Computed values

Pt<sub>2</sub>Ni<sub>3</sub> (space group C2/m, monoclinic), Fe<sub>Ni</sub> (site 1 of 2), 1 of 18 replaced
functional: DFT (PBE)
density of states within about 0.4 eV of the Fermi level: 1.382 states/eV per atom
spin polarisation near the Fermi level: -48.34 %
net spin moment of the cell: 18.83 μB
largest spin moment on one atom: 3.032 μB

Ga<sub>2</sub>TeSe (space group P-3m1, trigonal), sheet, layer count 3
functional: PET-OMat-S+D3(BJ) (machine-learned potential)
cleavage energy: 0.3 J/m²